First-principles data

N dangling bond (backed by three Ga) near the interface of Al₂O₃ on GaN(0001), 1.1 Å into the GaN from interface 2, the N face, (000-1), of GaN against Al2O3, total charge +1, reaction: among the atoms of N-H + H on an anion, a step that breaks N-H and O-H and forms N-H, Al-O and O-H / r²SCAN (remark: one path at one site in one model; a more direct path may be much lower; not checked against measurements) / saddle-point energy referenced to the lone neutral dangling bond, a free H₂ molecule and a hole at the GaN VBM -2.32 eV